Computed values

With vdW-DF2, we obtain for the Cr_Mg defect (6-fold site) in Mg3Nb6O11 (P-3m1, #164) (1 in every 6 substituted) a calculated gap between filled and empty levels of 0.000 eV.
Calculations on Mg substituting for W in WAlO4 (C2/m) (25% Mg) with PBEsol yield a calculated gap between filled and empty levels of 0.000 eV.
Calculations on the Ga_Cu defect (site 1 of 2) in kesterite Cu2ZnSnSe4 (1 in every 8 substituted) with PBEsol yield a calculated gap between filled and empty levels of 0.000 eV.
Calculations on a neutral Tl vacancy in Cs2TlCl5 (I4mm) (32-atom cell) with DSH yield a calculated gap between filled and empty levels of 3.149 eV, a net spin moment of the cell of 1 μB and a largest spin moment on one atom of 0.305 μB.
Calculations on the V_Zn⁰ defect (site 3 of 5) in Mg2HgZn5S8 (P3m1, #156) (64-atom host supercell) with DD-RSH-CAM yield a calculated gap between filled and empty levels of 0.151 eV and a largest spin moment on one atom of 0.371 μB.
With HSE06, we obtain for the Bi_Sn defect in In2SnTeO8 (Cmmm, #65) (1 in every 4 substituted) a calculated gap between filled and empty levels of 0.000 eV.
With vdW-DF-cx, we obtain for the As_Sb⁰ defect (next to 4 Ga) in In2Ga5As2Sb5 (Imm2, #44) (28-atom host supercell) a calculated gap between filled and empty levels of 0.000 eV.
With HSE06, we obtain for Eu substituting for Ga in rock-salt GaN (Fm-3m) (1 in 27) a calculated gap between filled and empty levels of 2.072 eV, a net spin moment of the cell of 6 μB and a largest spin moment on one atom of 5.937 μB.
With optB88-vdW, we obtain for the Se_Hg⁰ defect (site 3 of 3) in CdHg6ZnSe8 (P-42m, #111) (32-atom host supercell) a calculated gap between filled and empty levels of 0.000 eV.
Calculations on the Cu_Si defect in hexagonal diamond Si (1 in every 72 substituted) with r²SCAN yield a calculated gap between filled and empty levels of 0.000 eV and a calculated widest gap near the Fermi level of 0.218 eV. Measurements on undoped Si (4H, P63/mmc) find an optical gap of 1.2 eV (single crystal).
Calculations on the S_P defect in HgP2 (P-3m1, #164) (1 in every 18 substituted) with mBEEF yield a calculated gap between filled and empty levels of 0.000 eV.
With r2SCAN50, we obtain for Cs2TlTiCl6 (R-3, #148) a calculated gap between filled and empty levels of 6.771 eV and a largest spin moment on one atom of 0.904 μB.
Calculations on the As_In⁰ defect (next to 4 Sb) in InAlAsSb (Cm, #8) (32-atom host supercell) with HSE06 yield a calculated gap between filled and empty levels of 0.000 eV.
Calculations on the F_O defect (site 1 of 2) in LaFeAl2O6 (R3, #146) (4.17% F-doped) with DSH (remark: not the ground state) yield a calculated gap between filled and empty levels of 3.195 eV, a net spin moment of the cell of 19 μB and a largest spin moment on one atom of 4.381 μB.
With SOGGA11, we obtain for the Ge_P defect (next to 4 Al) in GaAl5N3P3 (P3m1, #156) (1 in every 12 substituted) a calculated gap between filled and empty levels of 0.000 eV.
Calculations on the Ga_B defect in In2AlBSb4 (Pmm2, #25) (1 in every 4 substituted) with r²SCAN yield a calculated gap between filled and empty levels of 0.169 eV.
Calculations on In3Ga2AsSb4 (C2, #5) with r²SCAN yield a calculated gap between filled and empty levels of 0.000 eV.
With HSE06, we obtain for the Mn_Cd defect in Cu2CdSnTe4 (I-42m, #121) (1 in every 4 substituted) a calculated gap between filled and empty levels of 0.616 eV, a net spin moment of the cell of 4.999 μB and a largest spin moment on one atom of 4.474 μB.
With BEEF-vdW, we obtain for the Sb_Ga⁰ defect (site 3 of 3) in Ga6AsSb5 (C2, #5) (36-atom host supercell) a calculated gap between filled and empty levels of 0.000 eV.
Calculations on Ca4In8O15N (P1) with HSE06 yield a calculated gap between filled and empty levels of 1.940 eV and a largest spin moment on one atom of 0.700 μB.
Calculations on the V_P⁰ defect (site 2 of 6) in In6AlP6As (R3m, #160) (42-atom host supercell) with r2SCAN+D3(BJ) yield a calculated gap between filled and empty levels of 0.000 eV.
With PBEsol+D3, we obtain for the B_Ge defect in clinopyroxene MgGeO3 (1 in every 8 substituted) a calculated gap between filled and empty levels of 0.344 eV.
Calculations on the Mn_Nb defect in NbAs2 (C2/m, #12) (1 in every 16 substituted) with PBEsol (remark: doubtful: the moment doesn't fit the electron count, so bands are partly filled on this k-mesh) yield a calculated gap between filled and empty levels of 0.000 eV.
With GFN1-xTB (tight binding), we obtain for a neutral Sn vacancy (next to 1 Ge and 3 Si) in Sn2Ge5Si9 (P1) (32-atom cell) a calculated gap between filled and empty levels of 0.000 eV.
With PBEsol0, we obtain for the Na_Ca defect (site 3 of 3) in Ca5ZnO6 (C2/m, #12) (1 in every 20 substituted) a calculated gap between filled and empty levels of 0.000 eV, a net spin moment of the cell of 1 μB and a largest spin moment on one atom of 0.122 μB.
Calculations on Cs2MoCl4Br2 (I4/mmm) with HSE06 yield a calculated gap between filled and empty levels of 1.405 eV and a largest spin moment on one atom of 1.717 μB.
With r2SCAN+rVV10, we obtain for a neutral Ge-on-Si antisite (next to 4 Ge) in SiGe (R3) (32-atom cell) a calculated gap between filled and empty levels of 0.000 eV.
Calculations on HfZrS3Te (P2/m) with HISS yield a calculated gap between filled and empty levels of 0.057 eV.
Calculations on a neutral P vacancy (site 3 of 7) in In3GaAl3P7 (Cm) (42-atom cell) with r2SCAN+rVV10 yield a calculated gap between filled and empty levels of 0.000 eV.
Calculations on In substituting for Cd (site 3 of 3) in Rb2Cd5As4 (Cmcm) (1 in 20) with LDA yield a calculated gap between filled and empty levels of 0.000 eV.
Calculations on As (P-3m1, #164) with LDA yield a calculated gap between filled and empty levels of 0.000 eV.
Calculations on a neutral Li-on-S antisite in LiSeAsS (Pm) (48-atom cell) with mBEEF yield a calculated gap between filled and empty levels of 0.000 eV.